According to PBEsol on HSE06 geometries, rhenium at the aluminum position in α-Al$_{2}$O$_{3}$ (charge +1, spin 3/2, about C3 symmetry, nucleus: Al with 6 O at 1.82 to 2.01 Å, 2.87 Å from the atom with the most spin, mean of 3 alike) (remark: the isotropic part lacks core polarization) has an isotropic hyperfine parameter a for ²⁷Al of 7.28 MHz and a b(²⁷Al) = (A$_{∥}$ − A$_{iso}$)/2 of 0.80 MHz.
At the PBEsol on HSE06 geometries level, the zinc–hafnium complex ($\mathrm{Zn_{Al}}$–$\mathrm{Hf_{Al}}$) in wurtzite AlN (charge -1, spin 1/2, about Cs symmetry, nucleus: Al with 4 N at 1.89 to 1.93 Å, 2.99 Å from the atom with the most spin, mean of 2 alike) (remark: the isotropic part lacks core polarization) shows an isotropic hyperfine parameter a for ²⁷Al of 22.3 MHz and a b(²⁷Al) = (A$_{∥}$ − A$_{iso}$)/2 of 6.67 MHz.